Calculated properties

crystal; case; functional; remark; result
unsupported ultrathin film of alpha-phase Al₂O₃ (corundum, R3̄c) consisting of 8 cation layers parallel to (011̄2); indexing cell: 4.8 × 4.8 × 13.0 Å, surface substitution: O → 2 Cl, count on each face: 1 per 24 Å² cell; r²SCAN+rVV10; not checked against measurements; "mean bond length in cation layer 1 (counted from the surface, mean of both faces) 1.994 Å; mean bond length in cation layer 2 (counted from the surface, mean of both faces) 1.844 Å; mean bond length in cation layer 3 (counted from the surface, mean of both faces) 1.895 Å; mean bond length in cation layer 4 (counted from the surface, mean of both faces) 1.900 Å"
unsupported (112̄0)-oriented slab of 8 cation layers from the P-3m1 hexagonal polymorph of La₂O₃; indices for (a, b, c) = (3.9, 3.9, 6.1) Å, 2 H₂O(ads) per 41 Å² on each side; r²SCAN+rVV10; not checked against measurements; "mean bond length in cation layer 1 (counted from the surface, mean of both faces) 2.480 Å; mean bond length in cation layer 2 (counted from the surface, mean of both faces) 2.466 Å; mean bond length in cation layer 3 (counted from the surface, mean of both faces) 2.439 Å; mean bond length in cation layer 4 (counted from the surface, mean of both faces) 2.447 Å"
freestanding (101)-oriented rutile SnO₂ (P42/mnm) film 3 cation layers thick; uncovered surfaces; r²SCAN+rVV10; not checked against measurements; "mean bond length in cation layer 1 (counted from the surface, mean of both faces) 2.043 Å; mean bond length in cation layer 2 (counted from the surface, mean of both faces) 2.060 Å"
self-standing TiO₂(010) film of 6 cationic layers derived from the bulk brookite structure; indices for (a, b, c) = (9.2, 5.4, 5.1) Å, 5 H₂O(ads) per 47 Å² on each side; r²SCAN+rVV10; not checked against measurements; "mean bond length in cation layer 1 (counted from the surface, mean of both faces) 1.939 Å; mean bond length in cation layer 2 (counted from the surface, mean of both faces) 1.944 Å; mean bond length in cation layer 3 (counted from the surface, mean of both faces) 1.943 Å"
a free-standing (100) film of 6 cation layers cut from monoclinic (P21/c) HfO2; with 1 × (3 O replaced by 2 N) on each face per 27 Å² cell; r²SCAN+rVV10; not checked against measurements; "mean bond length in cation layer 1 (counted from the surface, mean of both faces) 2.041 Å; mean bond length in cation layer 2 (counted from the surface, mean of both faces) 2.140 Å; mean bond length in cation layer 3 (counted from the surface, mean of both faces) 2.126 Å"